F-modified MgO(100) (O → 2 F, 5.7 per nm²), initially bare, recoil ejection of Mg from the surface, single MD trajectory, 13.92 eV outward normal recoil of Mg (3 Mg-O, 2 Mg-F surface bonds, depth 2.27 Å below the top atom), cell area 1.41 nm², 0 K
functional: r2SCAN molecular dynamics
peak retarding force on the recoiling magnesium atom: 5.44 eV/Å
outward normal displacement of Mg at peak force: 1.61 Å
polar ejection angle θ as the Mg clears the surface: 24 deg
in-plane E_k of the Mg recoil as it escapes the surface: 0.16 eV
kinetic energy in the slab upon escape of the magnesium atom: 1.15 eV
max. displacement in the slab as the Mg gets clear: 0.66 Å

vacant O site near the boundary between non-crystalline Y2O3 and non-crystalline SiO2, distance to interface 1 = 1.7 Å, in a-Y2O3, Y coordination number 4
functional: r²SCAN
remark: one site in one model; shallow levels aren't counted; a lower structure may be missing
stable charge state at the VBM of amorphous Y2O3: 2 e
stable defect charge for the Fermi level at the bottom of the conduction band of amorphous Y2O3: 0.00 e

a single Pt adatom on Ti(0001) under 3% of biaxial tension
functional: transition-state theory on PBEsol
remark: not checked against measurements; the prefactor is assumed, and may be tenfold off
hopping rate per path in the easiest direction at 25 °C: 1.1e+08 s⁻¹
hopping rate per path in the easiest direction at 100 °C: 1.2e+09 s⁻¹
hopping rate per path in the easiest direction at 250 °C: 2.1e+10 s⁻¹
hopping rate per path in the easiest direction at 400 °C: 1.1e+11 s⁻¹

hafnium zirconate (HfZrO4) in Pc, no. 7, Y replacing Zr adjacent to Ga replacing Hf (Y_Zr–Ga_Hf), polar orthorhombic phase, Hf and Zr in alternate (001) planes, charge -1, spin 1/2, about C1 symmetry, nucleus: Ga with 6 O at 1.98 to 2.06 Å, part of the defect, 2.0 Å from the atom with the most spin
functional: r2SCAN on HSE06 geometries
remark: this charge is never the stable one; the isotropic part lacks core polarization; in a test radical the isotropic part was over 25% off the all-electron value
gallium-69 contact hyperfine constant: -81.5 MHz
⁶⁹Ga anisotropic hyperfine parameter b (A∥ = a + 2b): 0.85 MHz

the reaction Zr(MeCp)(CH3)* → Zr(CH3)* + (MeCp)* on Si-terminated ZrSi2(021) (axes c < a < b)
functional: optB88-vdW//rev-vdW-DF2
remark: the same calculation in rev-vdW-DF2 missed its lab check; no saddle was found on the path
energy of the highest point on the proposed path relative to the adsorbed reactant: 1.76 eV

H/Si(001)-(2×1) (fully covered apart from the reacting sites), band of the rock of CH3 bonded to Si (mixed with the wag of SiH2 bonded to C and Ge; Si-C stretch of CH3 bonded to Si; the lower in wavenumber of 2 such; one mode per cell) at the reacting site after the step SiH3CH3(g) → SiH2CH3* + H* (at the two atoms of one dimer (bare Ge and bare Ge)), slab model with a cell area of 2.4 nm²
functional: rev-vdW-DF2
remark: not checked against measurements; the product may have lower forms
IR intensity per cell from the dynamic dipole normal to the surface: 5.9 km/mol

hexagonal gallium mononitride, F replacing N adjacent to F replacing N (F_N–F_N), charge +1, spin 1/2, about C1 symmetry, nucleus: Ga with 3 N at 1.93 to 1.96 Å, 3.09 Å from the atom with the most spin
functional: r2SCAN on HSE06 geometries
remark: this charge is never the stable one; the isotropic part lacks core polarization; in a test radical the isotropic part was over 25% off the all-electron value
gallium-69 contact hyperfine constant: 572 MHz
⁶⁹Ga anisotropic hyperfine parameter b (A∥ = a + 2b): 29.8 MHz

cristobalite-like germanium(IV) selenide in I-42d, no. 122, Sb replacing Ge (Sb_Ge)
functional: DD-RSH-CAM
remark: a charge may not be stable; this method missed its lab check on levels
ZPL energy for hole capture by the 0 charge state: 1.43 eV
structural relaxation energy after a defect of charge 0 captures a hole: 0.76 eV
mean phonon energy of the q → q + 1 hole-capture transition with q = 0: 15 meV
lower-bound Huang-Rhys factor for capture of a hole by the defect with charge 0: 49.6
classical hole capture barrier from the configuration coordinate diagram (initial charge 0): 0.15 eV
peak emission energy E_em for hole capture at charge 0 (if radiative): 0.67 eV

amorphous SiO2 with surface densities of 2.1 OSi(CH3)3 and 2.1 OH per nm², C atom (in C2HF3O2; bonded to 3 F and C) of reacted CF3COOH (turned into C3H4F3O2 (with CH3 from the slab, on Si)), surface concentration Γ = 0.69 nm⁻²
functional: HSE06 ΔSCF on r2SCAN+rVV10 geometries
remark: its lab check passed, but had no case like this; one small patch, and a learned potential made the glass; the surface is metastable, as it has a lower form; other products may be lower
C 1s BE (vs. E_vac of the adsorbate-free surface, one-point calibration to experiment): 297.26 eV

β-Si3N4(0001) terminated with 6.0 NH2 and 6.0 NH groups per nm², reaction N-H* + B(OiPr)3 → N-B(OiPr)2* + iPrOH (first ligand exchange), computational cell spanning 1.50 nm^2
functional: r2SCAN+rVV10
remark: charges from the smooth valence density
AIM charge of the reacting N atom in the transition structure: -1.89 e
AIM charge of the reacting H atom in the transition structure: 0.56 e
AIM charge of the reacting B atom in the transition structure: 2.36 e
AIM charge of the reacting O atom in the transition structure: -1.26 e

Co substituting for W at the (211) twin boundary in C11b WSi2, one solute atom per 0.85 nm²
functional: RPBE
remark: not checked against measurements
free-surface minus interface segregation energy per solute atom (Rice-Wang, negative = embrittling), with the most stable site on either fracture surface: -1.37 eV

polar orthorhombic (Pca21) ZrO2 with Al on 3.12% of the cation sites and V on 3.12% of the cation sites, stress-free, one quasi-random Zr30AlVO64 cell, single domain, axis 1 the long one and 3 along the polarization as counted from fluorite
functional: GGA-PBEsol
remark: not checked against measurements
piezoelectric modulus d33: -2.1 pm/V
piezoelectric modulus d31: -6.1 pm/V
piezoelectric modulus d32: -2.8 pm/V
piezoelectric modulus d15: -7.1 pm/V
piezoelectric modulus d24: 14.6 pm/V
thin-film piezoelectric coefficient d33,f along c, substrate-clamped: -4.74 pm/V